DFT results

Within r2SCAN, interstitial N at the Σ5 (310)[001] symmetric tilt grain boundary in bcc Mo (uniaxial tensile strain along the GB normal at 0 K with fixed transverse dimensions, one nitrogen atom per 0.31 nm² of GB, bicrystal of 52 sites, 5.2 Å wide at its narrowest, 13 Å between GBs, strain measured from the undoped bicrystal's length) is found to have a distance between the Mo-N neighbours that the load stretches most (at the highest stress) of 2.58 Å, a largest empty-sphere radius at the maximum stress, measured to nuclear centers of 2.1 Å and a largest lateral relative displacement of neighbouring atom pairs at maximum stress of 0.2 Å.